First-principles data

## orthorhombic TaRe₂B [Cmcm], gap: HSE06, wavelength: 365, period: 100, width: 30, height: 150
Meep, on PBEsol results
wire-grid extinction ratio at 365 nm: 45.3 dB
wire-grid transmittance at 365 nm: 61 %